Calculated properties

* V2Pd3Pt4 (C2/m): r²SCAN volume 14.6 Å³ per atom